Compound & Space group & lab value & Theory & net magnetic moment μ [Bohr magnetons per atom] \\
\hline
rhombohedral CaBi(BO$_{3}$)$_{2}$ & R$\bar{3}$, No. 148 & - & r2SCAN & 0.0 \\
tetragonal SrLaMnO$_{4}$ & I4mm, No. 107 & - & r2SCAN+U & 0.6 \\
triclinic RbNa$_{2}$CrF$_{8}$ & P$\bar{1}$, No. 2 & - & r2SCAN+U & 0.2 \\
monoclinic K$_{2}$RhF$_{8}$ & C2/m, No. 12 & - & r2SCAN & 0.0 \\
orthorhombic Y$_{3}$Al$_{2}$Ge$_{2}$ & Immm, No. 71 & - & r2SCAN & 0.0 \\
monoclinic Sr$_{8}$PdCu$_{2}$ & C2/m, No. 12 & - & r2SCAN+rVV10 & 0.0 \\
cubic FeV$_{2}$O$_{4}$ & Fd$\bar{3}$m, No. 227 & saturation moment per atom 0.151 μB (spinel, 4 K) & PBE0 & 0.0 \\
NpN & Fm-3m & saturation moment per atom 0.7 μB (NaCl type, extrapolated to 0 K) & r2SCAN & 1.9 \\
rhombohedral Sr$_{4}$MgZn$_{2}$ & R$\bar{3}$m, No. 166 & - & r2SCAN & 0.0 \\
trigonal Pu$_{2}$(CN$_{2}$)N$_{2}$ & P$\bar{3}$m1, No. 164 & - & r2SCAN & 1.1 \\
orthorhombic La$_{4}$PdGa$_{3}$ & Pmm2, No. 25 & - & r2SCAN & 0.0 \\
AgMnPtO6 & C2/c & - & r2SCAN & 0.0 \\